First-principles data

| crystal | case | method | remark | result |
|---|---|---|---|---|
| amorphous SiO₂ terminated with free OH groups at 1.4 per nm² | etch step (*O)2SiF2 + HF(g) → (*O)SiF3 + *OH (HF breaking the Si-O back bond, with a neighbouring group of the surface as the proton's relay; once the site has reacted with 1 HF), cleavage of the 1.60 Å bond of the Si initially coordinated by F at 1.58 and 1.58 Å and O at 1.59 and 1.60 Å, cell area 1.45 nm² | r2SCAN+rVV10 | not checked against measurements; one patch of a glass that a learned potential made; one site of one small amorphous model; the surface is metastable, as it has a lower form | adsorption energy before reaction (negative if bound) -0.53 eV; reaction energy (from the separated reactants to the product, at the best site found) -0.57 eV |
| surface-hydroxylated m-HfO₂(-111) (2.3 OH_t and 2.3 OH_br per nm²) | Ti atom (bonded to 4 I, and to O of the surface) of intact adsorbed TiI4, adsorbate coverage of 0.76 per nm² | PBEsol ΔSCF on r2SCAN+rVV10 geometries | not checked against measurements; a bond of the surface opens; less sure, as electrons probably drifted into a level that the hole pulls down; less sure for a transition metal in a compound | core-level Ti 2p3/2 binding-energy shift (relative to Ti bonded to 4 I in gaseous titanium tetraiodide) -0.98 eV |